Simulation summary

r²SCAN+rVV10 predicts that the (10-14) surface of YThAs2 [R-3m] has a work function of 3.12 eV.

r²SCAN+rVV10 predicts that the (0001) surface of Pd3Pb2S2 [R-3m] has a work function of 4.59 eV.

GGA-PBEsol predicts that a (02$\bar{2}$1)-oriented surface of IrNi$_3$Y$_2$ [R$\bar{3}$m] (ISPIN = 1) has a work function of 3.65 eV.

r2SCAN meta-GGA gives a (112)-oriented surface of CrTiV$_2$ [Immm] a work function of 4.37 eV.

r²SCAN+rVV10 predicts that a (150)-oriented surface of Cu$_2$LaSb$_2$ [Cmcm] has a work function of 3.96 eV.

r2SCAN meta-GGA predicts that a (331)-oriented surface of Heusler InMnNi$_2$ has a work function of 4.28 eV.

r²SCAN+rVV10 gives a (11$\bar{2}$8)-oriented surface of LaSnZn [P6$_3$/mmc] a work function of 3.61 eV.

r2SCAN meta-GGA gives the (100) surface of SrNbO3 [Pnma] a work function of 2.77 eV.

r2SCAN meta-GGA gives a (110)-oriented surface of Ta$_3$W$_4$ [I4/mmm] a work function of 4.80 eV.

r2SCAN meta-GGA gives a (201)-oriented surface of Ho$_3$S$_4$ [Cmmm] a work function of 3.14 eV.

r2SCAN meta-GGA predicts that a (101)-oriented surface of Hf$_2$N$_3$Sc$_2$ [C2/m] has a work function of 2.58 eV.

r2SCAN meta-GGA predicts that a (103)-oriented surface of Fe$_3$Ni$_2$ [I4/mmm] has a work function of 4.51 eV.

GGA-PBEsol gives the (4-3-11) surface of Pd12Te [R-3] a work function of 5.22 eV.

r2SCAN meta-GGA predicts that a (010)-oriented surface of HfNTi$_3$ [Pmn2$_1$] has a work function of 3.42 eV.

r²SCAN+rVV10 gives a (010)-oriented surface of GeScTe$_4$ [Cmc2$_1$] a work function of 5.10 eV.

r2SCAN meta-GGA predicts that a (11$\bar{2}$2)-oriented surface of CoFe$_4$Th [P$\bar{6}$m2] has a work function of 3.68 eV.